Formula & Space group & Theory & Result \\
\hline
Li₁₀SiP₂S₁₂ & P1, No. 1 & a calculation of effective masses (r2SCAN on HSE06's structure, without spin-orbit coupling) & vertical energy spacing from the valence band edge to the next band below 0.07 eV \\
Mg₂InPN₄ & Pmn2₁, No. 31 & a calculation of effective masses (r2SCAN on HSE06's structure, without spin-orbit coupling) & vertical energy spacing from the valence band edge to the next band below 0.61 eV \\
K₂AsP₂ & Fmmm, No. 69 & r2SCAN & vertical energy spacing from the valence band edge to the next band below 1.16 eV \\
Ag₃BiCl₆ & R3̄, No. 148 & r2SCAN & vertical energy spacing from the valence band edge to the next band below 0.47 eV \\
AgBiO2 & P21/m & r2SCAN & vertical energy spacing from the valence band edge to the next band below 0.61 eV \\
ordered ZnSe₀.₂₅S₀.₇₅ & R3m, No. 160 & a calculation of effective masses (r2SCAN on HSE06's structure, without spin-orbit coupling) & vertical energy spacing from the valence band edge to the next band below 0.00 eV \\
BiCo₈O₄(PO₄)₃F₄ & P1, No. 1 & r2SCAN+U & vertical energy spacing from the valence band edge to the next band below 0.14 eV; minimum energy spacing between the highest and second-highest valence bands near the band edge 0.08 eV; depth of the highest opposite-spin valence state below the valence band maximum 0.01 eV \\
Ca₂GaSbN₄ & Pmn2₁, No. 31 & a calculation of effective masses (r2SCAN on HSE06's structure, without spin-orbit coupling) & vertical energy spacing from the valence band edge to the next band below 0.06 eV \\
massicot (lead monoxide) & - & r2SCAN & vertical energy spacing from the valence band edge to the next band below 0.37 eV \\
TiS₃ (titanium trisulphide) & P2₁/m, No. 11 & r2SCAN & vertical energy spacing from the valence band edge to the next band below 0.11 eV \\
Ba₃Al₃N₅ & P1̄, No. 2 & a calculation of effective masses (r2SCAN on HSE06's structure, without spin-orbit coupling) & vertical energy spacing from the valence band edge to the next band below 0.20 eV \\